According to PBEsol ΔSCF on r2SCAN+rVV10 geometries, a surface W atom (bonded to 10 W, and to N of the adsorbate; 0.1 Å above the adsorbate-free surface's top heavy atom) beside intact adsorbed NMe3 on clean W(110) surface (surface concentration Γ = 0.88 nm⁻²) (remark: its lab check passed, but had no case like this) has a BE(W 4f7/2) relative to the Fermi edge with single-line experimental calibration of 31.33 eV and a W 4f7/2 BE shift from the substrate signal of -0.07 eV.
At the LAK ΔSCF on r2SCAN geometries level, a W atom (bonded to 13 W at 2.51 to 3.17 Å; 2.3 Å into the electrode from the electrode's outer plane) in a stack of amorphous HfO2 layer between (110)-oriented tungsten electrodes with an additional 6.2 oxygen atoms per square nanometre (remark: atoms' shifts narrowly missed their lab check; one small model of the interface; the stack has a lower, rebuilt form) shows a W 4f7/2 XPS peak position in binding energy (EF = 0, calibrated to one measured peak) of 31.17 eV and a shift in W 4f binding energy from its average over the electrode's interior tungsten atoms of 0.01 eV.
According to RPBE ΔSCF on r2SCAN+rVV10 geometries, a W atom (in Cl4W; bonded to 4 Cl, and to 3 Ru of the surface) of the adsorbed product of the step WCl5 → WCl4* + Cl* on bare Ru(0001) (coverage 0.99 per nm²) (remark: its lab check passed, but had no case like this; its calibration, in a metal, may not carry over; the product may have lower forms; less sure for a transition metal in a compound) has a BE(W 4f7/2) relative to the Fermi edge with single-line experimental calibration of 32.15 eV.
At the PBEsol ΔSCF on r2SCAN geometries level, a W atom (bonded to 1 O at 2.11 Å and 10 W at 2.63 to 3.19 Å; in the electrode's outer plane) in a stack of amorphous Al2O3 layer between (110)-oriented tungsten electrodes with an additional 6.2 oxygen atoms per square nanometre (remark: atoms' shifts narrowly missed their lab check; one small model of the interface; the stack has a lower, rebuilt form) shows a W 4f7/2 XPS peak position in binding energy (EF = 0, calibrated to one measured peak) of 31.19 eV, a shift in W 4f binding energy from its average over the electrode's interior tungsten atoms of 0.04 eV, a W 4f XPS shift (initial-state part, referenced to the average peak position inside the electrode) of 0.19 eV and a final-state relaxation contribution to the W 4f binding-energy shift with respect to the average line inside the electrode of -0.15 eV.
According to LAK ΔSCF on r2SCAN geometries, a W atom (bonded to 1 H at 2.02 Å, 1 O at 2.05 Å and 8 W at 2.62 to 3.43 Å; bonded to the added H; in the electrode's outer plane that the polarization points towards) at H on O's site (1.1 Å outside the electrode's outer plane that the polarization points towards) in a stack of slab of orthorhombic Hf0.5Zr0.5O2 between the (001) faces of two tungsten electrodes, with a further 6.0 O atoms per square nanometre (remark: atoms' shifts narrowly missed their lab check; one small model of the interface; the stack has a lower, rebuilt form; includes a wider rearrangement of the stack) has a W 4f7/2 XPS peak position in binding energy (EF = 0, calibrated to one measured peak) of 31.22 eV and an EB(W 4f) − mean EB(W 4f, defect-free electrode interior) of 0.19 eV.